First-principles data

According to N12, Al3BP3Sb (P3m1) has a mean atomic volume of 19 Å3/atom.
According to DFT (r2SCAN), Zr2CoIr3In2 (No. 21) ((010) biaxial strain, ε = +2%) has a mean atomic volume of 17 Å3/atom.
At the DFT (r2SCAN) level, Zr2Co2NiIr (No. 12) (remark: without LO-TO splitting) shows a maximum zone-center phonon frequency (no LO-TO splitting) of 310 cm-1.
At the mTASK level, Na2AcYSe4 (No. 10) shows an electron effective mass of 0.58 m_0.
At the hybrid DFT (HSE06) level, Be2Zn3Se4Te (No. 160) ((11-20) biaxial strain, ε = -1%) (remark: without LO-TO splitting) shows a maximum zone-center phonon frequency (no LO-TO splitting) of 555 cm-1.
According to RPA@r2SCAN, AgBO2 (No. 9) has a formation energy from the elements of -1.6 eV per atom.
At the hybrid DFT (HSE06) level, PtCu2 (No. 164) shows a lowest zone-center optical phonon frequency (negative if imaginary) of 76.71 cm-1.
At the B1WC level, Ga4B2As3Sb3 (P3m1) (+0.5% biaxial strain in the (0001) plane) shows a mean atomic volume of 22 Å3/atom.
According to AM05, Y2InC (No. 166) (remark: doubtful: the average over energy may be far from the value at the Fermi level itself, and can even change the other way) has a density of states N(E) averaged over approximately EF ± 0.2 eV of 0.726 states/eV per atom.
According to DFT (r2SCAN), SnCO2Cl (No. 12) (remark: without LO-TO splitting) has a maximum zone-center phonon frequency (no LO-TO splitting) of 1674 cm-1.
According to DFT (PBEsol), MnFePtNi3 (No. 99) has a density of states N(E) averaged over approximately EF ± 0.4 eV of 1.262 states/eV per atom, a spin polarization near the Fermi level of -19.29 % and a highest spin magnetic moment among all atomic sites of 3.228 Bohr magnetons.
At the PET-OMat-S (machine-learned potential) level, RbInAsH (No. 156) shows a C44 of 15.99 GPa, a Poisson's ratio (Hill) of 0.234, a longitudinal acoustic velocity (polycrystalline average) of 3.368 km/s, a S-wave velocity of the polycrystalline material of 1.984 km/s and an elastic-constant Debye temperature TD of 217.5 K.
According to MS1, AgBS2 (C2/c) has a computed Eg^dir of 2.336 eV.
According to PET-MAD-S 1.6+D3(BJ) (machine-learned potential), HgZn2SeTe2 (No. 44) (uniaxial [010] strain of +0.5%) has a mean atomic volume of 28 Å3/atom.
At the r2SCAN+D4 level, In4AsP3 (Cm) shows an electron effective mass of 0.07 m_0.
According to DFT (r2SCAN), Cs3RbPd2H8 (No. 81) has an electron effective mass of 1.10 m_0.
At the DFT (r2SCAN) level, Nb10FeCo (No. 139) shows a net magnetization of 0.1 μB/atom.
At the r2SCAN+D3(BJ) level, Ba5SrB2P2O6 (No. 187) shows a highest Γ-point phonon frequency of the simulation cell of 1222 cm-1 and a ΔH_mix relative to Sr3BPO3 (P63/mmc) and Ba3BPO3 (P63/mmc) of 0.847 meV/atom.
According to r2SCAN+D3(BJ), TiSnS2Se2 (Pm) (at 6 GPa) has a lattice parameter a of 5.480 Å, a length of lattice vector b of 3.528 Å, a c of 6.268 Å, a mass per unit volume of 5.326 g cm⁻³, an average nearest-neighbor distance of 2.480 Å and a min. Sn–1NN distance of 2.526 Å.
At the DFT (PBEsol) level, Cd6STe5 (No. 164) shows a formation energy from the elements of -0.3 eV per atom.
At the DFT (r2SCAN) level, LiAlI4 (No. 82) ((100) biaxial strain, ε = -1%) shows a strain energy of 0.367 meV/atom and a mean in-plane normal stress in the tension-positive convention of -0.145 GPa.
At the DFT (PBEsol) level, PbSe2 (I4/mcm) (+0.75% uniaxial strain along [100]) shows a mean atomic volume of 26 Å3/atom.
According to hybrid DFT (HSE06), Bi2O2Se (I4/mmm) (+1.5% biaxial strain in the (110) plane) has a computed Eg^dir of 2.020 eV, a strain energy of 4.017 meV/atom and a mean in-plane normal stress in the tension-positive convention of 2.452 GPa.
According to DFT (r2SCAN), Hg3Zn5S7Se (No. 156) has a mean atomic volume of 22 Å3/atom.
At the DFT (PBEsol) level, PtBiTe (No. 31) (uniaxial [001] strain of +1.6%) shows a mean atomic volume of 26 Å3/atom.
At the DFT (r2SCAN) level, ZnHgS2 (No. 156) shows a hole effective mass mh* harmonically averaged over directions of 0.302 m_0.
At the DFT (PBEsol) level, Ba2SrRuSe6 (I4/m) shows a lowest zone-center optical phonon frequency (negative if imaginary) of -109.8 cm-1.
According to DFT (r2SCAN), Sc3In2AgSe8 (No. 160) (remark: without LO-TO splitting) has a maximum zone-center phonon frequency (no LO-TO splitting) of 291 cm-1.
According to DFT (PBEsol), WInO4 (No. 14) (uniaxial [100] strain of -1.2%) has a density of states N(E) averaged over approximately EF ± 0.4 eV of 0.401 states/eV per atom, a strain energy of 0.708 meV/atom and a uniaxial stress (+ tensile, − compressive) of -1.534 GPa.
According to hybrid DFT (HSE06), Cu4SiGeTe6 (No. 8) has a density of states N(E) averaged over approximately EF ± 0.4 eV of 0.086 states/eV per atom and a ΔH_mix relative to Cu2GeTe3 (Imm2) and Cu2SiTe3 (Imm2) of -0.206 meV/atom.
At the DFT (PBEsol) level, Ag4InBi3Sb4 (No. 6) (with the lattice vectors of Ag4InSn3Sb4) shows a lowest zone-center optical phonon frequency (negative if imaginary) of 12.57 cm-1.
At the r2SCAN+rVV10 level, Sr2SCl2 (No. 166) shows a mean atomic volume of 30 Å3/atom.